Calculated properties

LAK + Landauer transport gives interstitial F at the asymmetric 52.2° grain boundary (3 -4 0)/(2 -11 10) (Σ75) in fcc Cu (site ranked 2 of 62 from the most stable by a learned potential, 1.04 solute atoms per nm²) (remark: the same calculation in r2SCAN missed its lab check on pure metals' clean boundaries; the solute changed the boundary's structure) an additional specific resistance due to the solute of 0.075 fΩ m², a RA of 0.277 fΩ m², an average electron reflection coefficient of 24.4 % and an areal Landauer conductance of 0.8816 ×10¹⁵ S/m². PBEsol + Landauer transport predicts that interstitial C at the asymmetric 33.6° grain boundary (-2 -13 5)/(-3 -3 2) (Σ33) in bcc Mo (site ranked 56 of 76 from the most stable by a learned potential, 0.72 solute atoms per nm²) (remark: the same calculation in r2SCAN missed its lab check on pure metals' clean boundaries) has an additional specific resistance due to the solute of 0.031 fΩ m², a RA of 0.844 fΩ m², a R̄ (incident from (-2 -13 5) grain) of 51.8 %, a R̄ (incident from (-3 -3 2) grain) of 51.0 % and an areal Landauer conductance of 0.6093 ×10¹⁵ S/m². PBEsol + Landauer transport gives Ti impurity at the hcp Ru (11-22)[1-100] symmetric tilt GB (Ru-site substitution, solute areal density 1.06 nm⁻²) (remark: the same calculation in r2SCAN missed its lab check on pure metals' clean boundaries; may not be converged) an additional specific resistance due to the solute of 0.068 fΩ m², a RA of 0.462 fΩ m², an average electron reflection coefficient of 43.6 % and an areal Landauer conductance of 0.9438 ×10¹⁵ S/m². LAK + Landauer transport gives Si on the Al site at the Σ3 (111)[1-10] symmetric tilt grain boundary of CsCl-type NiAl (solute coverage of 7.04 nm⁻²) (remark: the same calculation in r2SCAN missed its lab check on pure metals' clean boundaries; may not be converged) an additional specific resistance due to the solute of 0.201 fΩ m², a RA of 0.919 fΩ m², an average electron reflection coefficient of 49.8 % and an areal Landauer conductance of 0.5414 ×10¹⁵ S/m². r2SCAN + Landauer transport predicts that the fcc Rh Σ3(111)[1-10] symmetric tilt GB (coherent twin) with O solute (interstitial impurity, 1.33 impurity atoms per nm²) (remark: this method missed its lab check on pure metals' clean boundaries; the solute hardly binds there; the solute's site lies off the boundary plane; may not be converged) has an additional specific resistance due to the solute of 0.0795 fΩ m², a RA of 0.153 fΩ m², an average electron reflection coefficient of 25.3 % and an areal Landauer conductance of 1.652 ×10¹⁵ S/m².